First-principles data

According to r²SCAN+rVV10, the etch step *AlF2 + HF(g) → *AlF2-F + H (on 1 O), where F is shared with Al (HF splitting its H-F bond; once the site has reacted with 2 HF) on bare α-Al2O3(1-102) (1.22 nm² cell) (remark: the saddle covers only a later part of the step; charges from the smooth valence density) has a Bader charge of the reacting Al atom at the transition state of 2.51 e, a Bader charge of the reacting O atom at the transition state of -1.54 e, a Bader charge of the reacting F atom at the transition state of -0.86 e and a Bader charge of the reacting H atom at the transition state of 0.69 e.